Simulation summary

Task: estimate the WC result for Ir₂RhCu (I4̄m2, #119).
Answer: computed band gap 0.00 eV

Task: estimate the mTASK result for Cu₂CrS₄ (P4̄2m, #111).
Answer: computed smallest direct gap 0.673 eV